{"formula": "bare (001) surface of monoclinic HfO2", "case": "Cl atom (bonded to Al, and to Hf of the surface) of intact adsorbed AlMe2Cl, surface coverage 0.95 nm⁻²", "xc": "r2SCAN on r2SCAN+rVV10 geometries", "remark": "the surface is metastable, as it has a lower form; a bond of the surface opens", "Bader charge of Cl (ground state) [e]": -0.75, "Bader charge of Cl (with the core hole, counting its charge) [e]": 0.00, "adsorbate's gain of Bader electrons with the core hole (which overstates the charge transfer)": 0.19}